crystal & theory & film–substrate separation [angstrom] \\
\hline
Ir(001) on a HfO2(100) (polar orthorhombic hafnia type) substrate & r2SCAN+rVV10 & 1.53 \\
Mo(110) on a wurtzite-type ZnO(11−20) substrate & r2SCAN+rVV10 & 1.33 \\
Cu(001) on a paratellurite-type TeO2(101) substrate & r2SCAN+rVV10 & 1.89 \\
Os(0001) on a delafossite-type CuAlO2(01−12) substrate & r2SCAN+rVV10 & 2.03 \\
Ni(001) on a wurtzite-type BeO(10−10) substrate & r2SCAN+rVV10 & 2.05 \\
TiN(001) on a thortveitite-type Y2Si2O7(110) substrate & r2SCAN+rVV10 & 2.11 \\
Cr(110) on a M′-fergusonite-type YTaO4(010) substrate & r2SCAN+rVV10 & 1.46 \\
Cr(110) on a rutile-type MgF2(101) substrate & r2SCAN+rVV10 & 1.92 \\